DFT results

compound  symmetry  case  measured  functional  remark  result
(110)-oriented cubic BAs surface  F-43m  thickness t = 8.5 Å  -  DFT-LDA  -  ionisation energy 5.3 eV
ordered MoSe1.5Te0.5  -  freestanding sheet  -  RPBE  -  ionisation energy 5.0 eV
pyrochlore Bi2Sn2O7  -  -  -  rSCAN  doubtful: it includes the strain energy of another functional's geometry  E_form -1.7 eV per atom
(110)-oriented zinc blende ZnS surface  F-43m  thickness t = 3.8 Å  bulk ZnS (sphalerite, F-43m): band gap = 3.6 eV (at Γ)  GGA-PBE  -  theoretical energy band gap 2.9 eV
BaPbTi2O6  I4mm  -  -  GGA-PBE  -  theoretical largest gap near EF 1.977 eV; theoretical occupied-unoccupied gap 1.977 eV
WMo3S4Te4  P3m1  P substituting for S (site 3 of 4), 1 in 16  -  rVV10  -  substitution energy E_sub 1.3 eV
Sn2CGe  R3m  -  -  GGA-PBEsol  without LO-TO splitting  top zone-centre optical mode 524 1/cm
YScN2  P4/mmm  -  -  MACE-MPA-0 (machine-learned potential)  -  E_form -1.8 eV per atom